DFT results

Q: What does DFT (r2SCAN) give for orthorhombic Ca2 Cu1 Pt2 in Immm, #71?
A: The bandwidth of hyperbolic dispersion is 0.00 eV and the average imaginary part of the interband relative permittivity (800–2500 nm) is 22.

Task: estimate the DFT (r2SCAN) result for orthorhombic Au3 La2 Zn2 in Cmcm, #63.
Answer: average volume per atom 22.6 Å³/atom